Q: What does PBEsol give for GaMn4Ge3 (space group R3, no. 146)?
A: The cell volume per atom is 12.8 Å3/atom.

Task: estimate the mBEEF result for Ba2Au4InSi3 (space group P-4m2).
Answer: cell volume per atom 22.0 Å3/atom

Q: What does SG4 give for Pd2Ge (space group P4/nmm, no. 129) ((001) biaxial strain, ε = +1.2%)?
A: The cell volume per atom is 15.3 Å3/atom.

Task: estimate the PBEsol result for MnPd2In (space group Fm-3m) (+2% biaxial strain in the (001) plane).
Answer: cell volume per atom 15.8 Å3/atom

Task: estimate the r²SCAN result for SnSrCs2GeSe4 (space group Cm, no. 8).
Answer: cell volume per atom 34.1 Å3/atom

Q: What does PBEsol give for LT-PtTiGe ((110) biaxial strain, ε = +1.2%)?
A: The cell volume per atom is 17.5 Å3/atom.

Task: estimate the HSE06 result for AlPd2Y (space group P63/mmc, no. 194) ((0001) biaxial strain, ε = -1%).
Answer: cell volume per atom 18.6 Å3/atom

Q: What does vdW-DF give for ZnTiF6 (space group Fm-3m)?
A: The cell volume per atom is 15.7 Å3/atom.